DFT results

Formula & Symmetry & System & Method & Remark & Result \\
\hline
amorphous 1:1:2 indium-gallium-zinc oxide & - & O atom (bonded to 3 In and 1 Zn at 2.05 to 2.51 Å), quenched, defect-free, sample ID 1 & HSE06 on r2SCAN geometries & such values missed their lab check; a learned potential made the glass & nuclear quadrupole coupling constant C_Q of ¹⁷O 3.55 MHz \\
MoCp(NO) adsorbed on Mo(110) & - & - & RPBE//rev-vdW-DF2 & the same calculation in rev-vdW-DF2 missed its lab check & energy of formation from Mo(s), CH$_{4}$(g), NH$_{3}$(g), H$_{2}$O(g) and H$_{2}$(g) 6.99 eV \\
IrAl & Pm-3m & free-standing 0.64 nm thick (110) film, 3 atomic layers, with 7.9 N atoms/nm² adsorbed in an ordered layer on the top face & PBEsol + non-self-consistent spin-orbit coupling on rescaled r2SCAN geometries & - & N(E$_{F}$) per atom of the conductor 0.746 states/(eV atom) \\
exit-channel complex of the gas-phase Si(OCH$_{3}$)$_{3}$(CH$_{2}$CH$_{2}$CH$_{3}$) + Si(O)(OSiH$_{3}$)$_{3}$ → Si(OCH$_{3}$)$_{3}$(CHCH$_{2}$CH$_{3}$) + Si(OH)(OSiH$_{3}$)$_{3}$ reaction & - & doublet; second reactant: a molecular model of a non-bridging oxygen, which is an Si-O radical; surface modeled: silica & r2SCAN-D4//ωB97X-D3(BJ) & not checked against measurements & enthalpy change from the free reactants at 298 K -155.3 kJ/mol \\
gas-phase reaction HfBr(NMe2)3 → HfBr(NMe2)2 + NMe2 & - & - & a collision-limit estimate on ωB97M-V//PBE0-D3(BJ) & not checked against measurements & log10 of the upper limit to the high-pressure-limit rate constant (s⁻¹) at 200 °C -24.1; log10 of the upper limit to the high-pressure-limit rate constant (s⁻¹) at 300 °C -16.3; log10 of the upper limit to the high-pressure-limit rate constant (s⁻¹) at 400 °C -10.8 \\
gaseous ReF4⁻ & - & triplet, anion of: rhenium tetrafluoride & r2SCAN-D4//ωB97X-D3(BJ) & a ground state's spin is unsure & quintet-state electronic energy with respect to the triplet state 0.08 eV \\
aqueous reaction Si(OH)$_{2}$NH(SiH$_{2}$NH)$_{3}$ (ring cluster model of silicon nitride) + H$_{3}$O⁺ with acid hydrolysis of the Si–N bond at Si(OH)$_{2}$-NH & - & 3 additional explicit water molecules, 1 M etchant, associative pathway, not the lowest path found & ωB97M-V/SMD//B3LYP-D4 & this method missed its lab check; ωB97M-V's Si-N barriers are far below those from measured etch rates & Gibbs free energy of activation ΔG‡ at 25 °C for the greatest climb from the reactants or any previously reached minimum 49.2 kJ/mol \\
gas-phase ligand exchange between AlF$_{3}$ and SiH$_{2}$Cl$_{2}$ to form AlHF$_{2}$ and SiHCl$_{2}$F & - & - & ωB97X-D3(BJ) & - & Al-H distance (new bond, first product) 1.56 angstrom; Mayer bond order between the newly bonded Al and H atoms in the first product 0.97; net atomic charge of Al in the first product by Hirshfeld partitioning 0.72 e; Si-F distance (new bond, second product) 1.59 angstrom; Si-F Mayer BO (bond formed, product 2) 1.15; Hirshfeld charge at the Si center of the second product 0.43 e \\